Computed values

Q: What does AM05 give for MAB phase Mo2AlB2 (Cmmm)?
A: The density of states within about 0.2 eV of the Fermi level is 0.390 states/eV per atom.

Task: estimate the r2SCAN result for Sr2HfNbO6 (P4/mmm).
Answer: density of states within about 0.2 eV of the Fermi level 0.274 states/eV per atom

Task: estimate the HSE06@PBE result for monoclinic BAlN2 (C2, no. 5).
Answer: calculated smallest direct gap 4.025 eV

Task: estimate the AM05+U result for cubic Ag3NbS4 (P-43m, no. 215).
Answer: hole mass (harmonic mean over directions) 0.735 m_e, shear modulus (Hill average) 15.11 GPa, Young's modulus (Hill average) 38.48 GPa, elastic constant C11 63.61 GPa and elastic constant C12 10.59 GPa

Q: What does LDA give for NiAs-type chromium monoantimonide (P63/mmc, no. 194) (at 2.5 GPa)?
A: The change in volume is -2.203 %.

Q: What does SCAN give for spinel MnV2O4?
A: The calculated band gap is 0.0 eV.

Q: What does PBE give for cubic HfSnO4 (F-43m, no. 216)?
A: The static dielectric constant is 4.

Q: What does PBE+U give for SrFe2Mn2O8 (R-3)?
A: The formation energy is -1.9 eV/atom.